First-principles data

Crystal & Case & Method & Remark & Barrier to diffuse 10 Å from its lowest-energy site [eV] \\
\hline
interstitial Ir in amorphous Nb$_2$O$_5$ & charge +3, mean over cells & r2SCAN+rVV10 on r2SCAN geometries & not checked against measurements; a learned potential made the glass; a lower path may be missing; a saddle is unconfirmed; the glass settles at the lowest site, which raises the barrier & 3.00 \\
an extra Ru atom in amorphous TeO2 & charge 0, mean over cells & DD-PBE0 on r2SCAN geometries & not checked against measurements; a learned potential made the glass; a lower path may be missing & 3.08 \\